CdMgSSe (space group Pmm2); PBEsol (remark: without LO-TO splitting); highest optical phonon frequency at Γ 332 cm^-1
KAgO (space group P6_3/mmc); SevenNet-0 (machine-learned potential) (remark: without LO-TO splitting); highest optical phonon frequency at Γ 186 cm^-1